Computed values

rhombohedral Cd5SSe3Te [No. 160] / DFT (PBEsol) / density of electronic states g(E) within roughly 0.2 eV on either side of the Fermi level 0.178 states/eV per atom
tetragonal Fe2CoGe [No. 123] / HSE03 / density of electronic states g(E) within roughly 0.2 eV on either side of the Fermi level 0.287 states/eV per atom / degree of spin polarisation around EF -15.58 % / largest local spin magnetic moment μ_spin 3.209 μB
orthorhombic Cu2Co2In3Sn [No. 25] / DFT (LDA) / density of electronic states g(E) within roughly 0.2 eV on either side of the Fermi level 0.835 states/eV per atom / degree of spin polarisation around EF -43.86 % / largest local spin magnetic moment μ_spin 1.018 μB
rhombohedral Sc2SbBi [No. 166] / optB88-vdW / density of electronic states g(E) within roughly 0.2 eV on either side of the Fermi level 0.191 states/eV per atom / avg. Fermi velocity vF 6.119 10⁵ m/s
tetragonal Sr4CaZn [No. 123], -3.6% biaxial strain in the (001) plane / hybrid DFT (HSE06) / density of electronic states g(E) within roughly 0.2 eV on either side of the Fermi level 0.950 states/eV per atom / strain energy Es 10.65 meV/atom / average of the two in-plane principal stresses (tension taken as positive) -1.059 GPa
tetragonal TaPt2Ni [No. 139], +2% uniaxial strain along [001] / DFT (PBEsol) / density of electronic states g(E) within roughly 0.2 eV on either side of the Fermi level 0.409 states/eV per atom / avg. Fermi velocity vF 5.040 10⁵ m/s / strain energy Es 4.672 meV/atom / uniaxial stress (tension positive) 5.361 GPa
hexagonal LaGe [No. 194], started as wurtzite / BEEF-vdW / density of electronic states g(E) within roughly 0.2 eV on either side of the Fermi level 1.722 states/eV per atom
RuCo2NiGe2 [P3m1] / GAM / density of electronic states g(E) within roughly 0.2 eV on either side of the Fermi level 0.906 states/eV per atom / degree of spin polarisation around EF -36.61 % / largest local spin magnetic moment μ_spin 0.946 μB
rhombohedral Hf2NbMo3 [No. 166], -1% biaxial strain in the (0001) plane / PBEsol+D3(BJ) / density of electronic states g(E) within roughly 0.2 eV on either side of the Fermi level 0.581 states/eV per atom / strain energy Es 3.811 meV/atom / average of the two in-plane principal stresses (tension taken as positive) -3.507 GPa
Ta2CuCS2 [P3m1] / LAK / density of electronic states g(E) within roughly 0.2 eV on either side of the Fermi level 0.208 states/eV per atom
tetragonal Lu2WMo [No. 99], -1% biaxial strain in the (100) plane / DFT (PBEsol) / density of electronic states g(E) within roughly 0.2 eV on either side of the Fermi level 0.802 states/eV per atom / avg. Fermi velocity vF 3.480 10⁵ m/s / strain energy Es 2.944 meV/atom / average of the two in-plane principal stresses (tension taken as positive) -2.127 GPa
Mo2Co5Ru [Amm2] / hybrid DFT (HSE06) / density of electronic states g(E) within roughly 0.2 eV on either side of the Fermi level 0.435 states/eV per atom